Q: What does r²SCAN+rVV10//rev-vdW-DF2 give for the reaction Ru(CH3)(Cp)* → Ru(Cp)* + CH3* on Ru(0001) (remark: this method puts whole depositions too far uphill)?
A: The ΔE<sub>rxn</sub> (species adsorbed separately) is -0.51 eV.

Task: estimate the rev-vdW-DF2 result for inward hopping of N at the Ta (110) facet (1.6 N atoms/nm², from its most stable site up to 2.15 Å deep to that 2.15 to 4.3 Å deep).
Answer: E<sub>a</sub> (overall, without ZPE) 1.58 eV, barrier zero-point correction ΔZPE -0.03 eV and prefactor of the rate constant at 300 °C 8.4e+12 s⁻¹

Task: estimate the r2SCAN meta-GGA result for molybdenum disilicide (MoSi<sub>2</sub>) [No. 139] (C11b structure, in uniaxial strain normal to (001), lateral lattice held) (remark: past the first instability in r2SCAN).
Answer: in-plane normal stress in the [100] direction at the highest stress (tensile positive, compressive negative) 9.12 GPa, in-plane normal stress perpendicular to [100] at maximum stress (tension positive) 9.12 GPa, shortest Mo–Si bond length at peak stress among bonds present in the unstrained crystal 2.66 Å, length of the longest original Mo–Si bond at the stress maximum 3.22 Å, shortest Si–Si bond length at peak stress among bonds present in the unstrained crystal 2.77 Å and d<sub>max</sub>(Si–Si) at peak stress over the neighbour pairs of the undeformed lattice 2.92 Å

Task: estimate the HSE06 on r²SCAN+rVV10 geometries result for parallel-stacked 4-layer WS<sub>2</sub> with an AbA BcB AbA BcB sequence (sites lettered from the bottom, anions in capitals) (remark: not checked against measurements).
Answer: E<sub>v</sub>(Γ) vs. top-surface vacuum level -5.574 eV, wavefunction weight on layer 1 from the bottom at the valence band edge E<sub>v</sub> 11 %, wavefunction weight on layer 2 from the bottom at the valence band edge E<sub>v</sub> 42 %, wavefunction weight on layer 3 from the bottom at the valence band edge E<sub>v</sub> 37 %, wavefunction weight on layer 4 from the bottom at the valence band edge E<sub>v</sub> 10 % and CBM at K vs. vacuum (top surface) -3.853 eV

Q: What does PBEsol (partly with r²SCAN force constants) + T-matrix and Boltzmann transport give for a hafnium-on-silicon substitution (HfSi) in 4H-silicon carbide (4H polytype, quasi-cubic (k) Si site, neutral, 1e20 defects/cm³) (remark: the same calculation in r2SCAN missed its lab check; from a small supercell, whose images affect the defect strongly)?
A: The average inverse phonon lifetime due to defects at 2 THz is 7.0 ns⁻¹, the average inverse phonon lifetime due to defects at 3 THz is 490 ns⁻¹, the average inverse phonon lifetime due to defects at 4 THz is 300 ns⁻¹, the average inverse phonon lifetime due to defects at 6 THz is 74 ns⁻¹, the average inverse phonon lifetime due to defects at 8 THz is 78 ns⁻¹ and the average inverse phonon lifetime due to defects at 12 THz is 75 ns⁻¹.

Q: What does r²SCAN on r²SCAN+rVV10 geometries give for a free-standing (100) film of 5 cation layers cut from cubic (Fm-3m) HfO2 (bare, held to its symmetry) (remark: not checked against measurements)?
A: The polymorph energy of the bulk from which the slab was cut, measured from the monoclinic (P21/c) bulk is 233.2 meV per cation.

Q: What does ωB97M(2)//PBE0-D3(BJ) give for gaseous PdCp2 (remark: a ground state's spin is unsure)?
A: The singlet-state energy minus triplet-state energy is -7.7 kJ mol⁻¹.

Q: What does r²SCAN ΔSCF on r²SCAN+rVV10 geometries give for a C atom (in C8H10O2Ru; bonded to 3 C and Ru; one of 2 alike) of the adsorbed product of the step Ru(dmbd)(CO)3 → Ru(dmbd)(CO)2* + CO (dmbd = 2,3-dimethylbutadiene) on β-Si<sub>3</sub>N<sub>4</sub>(0001) surface with 6.0 NH<sub>2</sub> and 6.0 NH groups per nm² (coverage 0.67 per nm²) (remark: not checked against measurements; the product may have lower forms)?
A: The core-level C 1s binding-energy shift (relative to C bonded to 3 C and Ru in gaseous Ru(dmbd)(CO)3) is -2.04 eV, the initial-state part of the C 1s shift (relative to C bonded to 3 C and Ru in gaseous Ru(dmbd)(CO)3) is -1.20 eV and the final-state (screening) part of the C 1s shift (relative to C bonded to 3 C and Ru in gaseous Ru(dmbd)(CO)3) is -0.84 eV.